Calculated properties

- cubic Cu1 Hf2 Pd1 (Fm-3m, No. 225): DFT-HSE06 D(E) averaged from about 0.2 eV below to about 0.2 eV above EF 0.829 states/eV per atom, average vF 4.279 10⁵ m/s
- monoclinic As1 La4 P1 Sb2 (P2/m, No. 10): DFT-PBEsol D(E) averaged from about 0.2 eV below to about 0.2 eV above EF 0.149 states/eV per atom, G_VRH 35.97 GPa, VRH-averaged elastic modulus E 91.11 GPa, VRH Poisson's ratio 0.267, polycrystalline P-wave velocity 4.279 km/s, shear sound speed (polycrystalline) 2.414 km/s
- FeCu2Ga4 (I4/mmm), on the lattice of FeCu2Al4: r2SCAN+rVV10 (remark: doubtful: the cells may be in different spin or electronic states, so their differences needn't come from the stated change) D(E) averaged from about 0.2 eV below to about 0.2 eV above EF 0.277 states/eV per atom
- PdCu4 (I4/m): LDA (VWN) D(E) averaged from about 0.2 eV below to about 0.2 eV above EF 0.326 states/eV per atom
- tetragonal Pt5 Sn2 (P4/mmm, No. 123): DFT-PBEsol D(E) averaged from about 0.2 eV below to about 0.2 eV above EF 0.201 states/eV per atom, G_VRH 68.28 GPa, VRH-averaged elastic modulus E 183.8 GPa, C11 265.2 GPa, C12 164.1 GPa, C13 169.1 GPa
- orthorhombic La2 Pd3 (Immm, No. 71): BEEF-vdW D(E) averaged from about 0.2 eV below to about 0.2 eV above EF 0.857 states/eV per atom
- rhombohedral Ba1 Rh2 Sn1 (R-3m, No. 166), under uniaxial strain of -1.5% in the [0001] direction: DFT-r2SCAN D(E) averaged from about 0.2 eV below to about 0.2 eV above EF 0.664 states/eV per atom, average vF 4.610 10⁵ m/s, strain energy Es 1.586 meV/atom, σ (uniaxial, tension positive) -1.291 GPa
- trigonal Au2 Ge1 S1 Te2 (P3m1, No. 156): r2SCAN+SOC D(E) averaged from about 0.2 eV below to about 0.2 eV above EF 0.459 states/eV per atom
- tetragonal Al1 La1 Pt2 Ti1 (I-4m2, No. 119): DFT-r2SCAN D(E) averaged from about 0.2 eV below to about 0.2 eV above EF 0.979 states/eV per atom, intraband plasma frequency ωp (isotropic average) 3.004 eV, ħω_p,ab 3.497 eV, ħω_p,c 1.617 eV, direction-averaged ρλ 16.90 10⁻¹⁶ Ω m², ab-plane ρ × λ 12.72 10⁻¹⁶ Ω m²
- SrRu2S4O2 (C2), -1% biaxial strain in the (001) plane: r2SCAN+SOC D(E) averaged from about 0.2 eV below to about 0.2 eV above EF 0.506 states/eV per atom, strain energy Es 1.994 meV/atom, half-trace of the in-plane stress tensor (compression negative) -1.681 GPa
- Hg3S2Se (Immm), on the lattice of Cd3S2Se: DFT-r2SCAN D(E) averaged from about 0.2 eV below to about 0.2 eV above EF 0.420 states/eV per atom
- tetragonal Al7 Au1 Sr2 (P-4m2, No. 115): AM05 D(E) averaged from about 0.2 eV below to about 0.2 eV above EF 0.256 states/eV per atom
- orthorhombic Cu1 Ni1 Sr1 Zn2 (Cmcm, No. 63): r2SCAN+rVV10 D(E) averaged from about 0.2 eV below to about 0.2 eV above EF 0.495 states/eV per atom
- cubic Nb3 Rh1 (Fm-3m, No. 225): DFT-HSE06 D(E) averaged from about 0.2 eV below to about 0.2 eV above EF 0.501 states/eV per atom, average vF 4.030 10⁵ m/s
- orthorhombic Mo3 Nb1 Ti2 (Amm2, No. 38): DFT (LDA) D(E) averaged from about 0.2 eV below to about 0.2 eV above EF 1.241 states/eV per atom
- cubic Ag3 Zn1 (Pm-3m, No. 221): HSEsol D(E) averaged from about 0.2 eV below to about 0.2 eV above EF 0.225 states/eV per atom, average vF 14.75 10⁵ m/s